Calculated properties

r²SCAN+rVV10 predicts that a loss peak (mostly the antisymmetric deformation of CH3 bonded to Si) in the infrared difference spectrum (after less before, reacting groups only, field normal to the surface, 20 cm-1 line width) of the step Cl* + SiMe3* → SiMe3Cl (earlier: SiMe3Cl dissociates at its bond to Cl) on bare Ir(111) (1.0 nm² cell) (remark: such values missed their lab check in r2SCAN+rVV10; the product may have lower forms) has a wave number (harmonic) of 1430 cm⁻¹.
DFT-r2SCAN predicts that a Ga atom (bonded to 4 O; 3.74 Å from the defect) at interstitial H (charge -1; as H on metal; nearest metals Zn at 1.7 Å, Ga at 1.8 Å, Ga at 2.7 Å, Zn at 2.8 Å and Zn at 3.0 Å) in amorphous GaZnO_x (Ga/Zn = 1/2) (remark: not checked against measurements; a learned potential made the glass; usually not the lowest form at this charge; includes a lasting rearrangement of the glass; without the cell's charged background, about 0.2 eV higher per unit of positive charge; with the core hole its sign may differ) has an initial-state Ga 1s core-level shift (CLS) from the mean Ga binding energy in the defect-free film of -0.09 eV and a Ga 1s BE shift (initial state only, same atom, defective minus pristine) of -0.09 eV.
DFT-HSE06 gives a vacancy–Lu defect pair (V_O–Lu_Hf) in m-hafnium(IV) oxide (on the O site with 3 Hf neighbours at a mean 2.08 Å, net spin 0 μB at charge +1 and 1 μB at charge 0, in a metastable form at charge 0) (remark: such values missed their lab check) a Franck–Condon shift d_FC in charge state +1, from the geometry of charge state 0 of 1.31 eV, a Huang–Rhys factor in charge state +1, starting from the geometry of charge state 0 of 44, an effective phonon energy ħΩ in charge state +1, along the +1/0 configuration coordinate of 25 meV, a Franck–Condon shift d_FC in charge state 0, from the geometry of charge state +1 of 1.32 eV, a Huang–Rhys factor in charge state 0, starting from the geometry of charge state +1 of 43 and an effective phonon energy ħΩ in charge state 0, along the +1/0 configuration coordinate of 26 meV.
PBEsol on HSE06 geometries predicts that a Rh-on-Al substitution in corundum (aluminum(III) oxide) (charge -2, spin 1, about C3 symmetry, nucleus: O with 4 Al at 1.80 to 2.08 Å, 4.25 Å from the atom with the most spin, mean of 3 alike) has an isotropic hyperfine interaction with the oxygen-17 nucleus of -2.63 MHz, an anisotropic ¹⁷O hyperfine coupling constant b (A∥ = a + 2b) of -0.34 MHz and a local spin population from Voronoi analysis of 0.004 electrons.
DFT-HSE06 gives an Y–Al defect pair (Y_Hf–Al_Si) in hafnon (hafnium(IV) silicate) (charge -1, spin 1/2, about Cs symmetry, nucleus: Hf with 8 O at 2.11 to 2.27 Å, 4.27 Å from the atom with the most spin) (remark: the isotropic part lacks core polarization) an isotropic component of the ¹⁷⁷Hf hyperfine tensor of -1.12 MHz and an axial part (A∥ − A_iso)/2 of the ¹⁷⁷Hf hyperfine tensor of 0.12 MHz.
DFT-HSE06 gives Tc on Si's site in α-quartz SiO2 (P3221) (net spin 1 μB at charge +2 and 2 μB at charge +1) a generalized coordinate change ΔQ, charge states +2/+1 of 2.20 amu^½ Å and a largest atomic displacement between the +2 and +1 charge states of 0.26 Å.
DFT-r2SCAN predicts that the (01-12) surface of IrAl3 (P63/mmc) (Na3As-type structure, 16.0 Å slab, relaxed in the 1×1 cell, cut between atomic planes 0.89 Å apart, with Ir and Al outermost on both sides, for the Al atom 0.52 Å below the outermost atom) has a vertical shift from the bulk lattice site (positive towards the vacuum) of 0.20 Å, a magnitude of the lateral shift from the unrelaxed bulk position of 0.16 Å, a Bader charge of 0.86 e and a minimum Al-Al distance of 2.676 Å.
r²SCAN on r²SCAN+rVV10 geometries gives a free-standing (101) film of 8 cation layers cut from polar orthorhombic (Pca21) ZrO2 (polar axis c, with 1 × (O replaced by NH) on each face per 37 Å² cell) (remark: not checked against measurements; it may have no barrier to the lower form; sensitive to the arrangement of H; only metastable) a vacuum level (VL) offset of the +P face with respect to the −P face of -1.61 eV.
RPBE gives F diffusion along the Σ19 (116)[1-10] symmetric tilt grain boundary in bcc W (remark: the same calculation in r2SCAN missed its lab check) an energy change on segregation from the lowest-energy site in bulk W (negative if energetically favourable) of -3.60 eV.
LAK on r²SCAN geometries gives a Ga atom (bonded to 5 O; to 4 O without the defect; 3.76 Å from the defect) at an O vacancy (charge 0; the missing O was bonded to 3 Ga; nearest metals Ga at 1.4 Å, Ga at 1.7 Å, Ga at 2.3 Å, Ga at 3.0 Å and Ga at 3.6 Å) in amorphous Ga2O3 (remark: such values missed their lab check; a learned potential made the glass) a ⁷¹Ga QCC (C_Q) of -18.0 MHz.
r²SCAN+rVV10 gives a polar o-phase (Pca21) HfO2 (001) layer between two grounded Si-terminated MoSi2 (001) contacts (8 cation planes thick, tetragonal MoSi2 strained to fit the film, abrupt single-domain model, polarization counted from cubic fluorite, polarized from bottom to top, with one O moved from the film's outermost layer into the electrode at the top interface, one per 52 Å², neutral cell, planes counted from the interface that the polarization points away from) (remark: not checked against measurements) a layer-averaged cation Bader charge (cation layer 1) of 2.53 e, a layer-averaged cation Bader charge (cation layer 2) of 2.66 e, a layer-averaged cation Bader charge (cation layer 3) of 2.66 e, a layer-averaged cation Bader charge (cation layer 4) of 2.66 e, a layer-averaged cation Bader charge (cation layer 5) of 2.66 e and a layer-averaged cation Bader charge (cation layer 6) of 2.66 e.
DFT-HSE06 predicts that the adjacent Nb_W–C_Se complex in free-standing monolayer 2H-WSe2 (remark: not checked against measurements) has a formation energy when neutral (from bcc Nb, graphite, bcc W and solid Se) of 2.44 eV.
HSE06 on r²SCAN geometries predicts that an O atom (bonded to 2 In, 1 Ga and 1 Zn at 1.99 to 2.50 Å) in amorphous phase of In-Ga-Zn-O with 3:1:1 cation stoichiometry (defect-free, quenched sample 6) (remark: such values missed their lab check; a learned potential made the glass) has a ¹⁷O quadrupolar coupling constant C_Q of -2.30 MHz.
DFT-r2SCAN gives a C–C defect pair (C_S–C_S) in 2H-tungsten(IV) sulfide (P63/mmc) (2H polytype, at the measured lattice, charge 0, D3h symmetry, atom: one of the defect's two C, with 1 C and 3 W as neighbours) an ω_E (stiffest axis, all other atoms clamped) of 691 cm⁻¹, an Einstein wavenumber along the intermediate principal axis (all other atoms fixed) of 688 cm⁻¹ and a lowest vibrational wavenumber from the single-atom partial Hessian (all other atoms frozen) of 611 cm⁻¹.
DFT-r2SCAN gives GaP:Si (F-43m, N_Si = 7.7×10²⁰ cm⁻³, 3.12% of Ga sites) (periodic array of neutral dopants, at the undoped r2SCAN lattice, no spin-orbit coupling) (remark: not checked against measurements; the sampled k-points may miss some valleys) an E_F − E_CBM of the pure host at equal electron concentration with a homogeneous compensating background charge of 0.216 eV.
r²SCAN+rVV10 gives the reaction GaI* + 2 F* → GaF2I(g) at the added Ga atom (originally bonded to 6 F) on GaF3(01-12) + 1 GaF3 unit (2.01 nm² cell) (remark: not checked against measurements) an energy change on desorption of the etch product of 2.83 eV.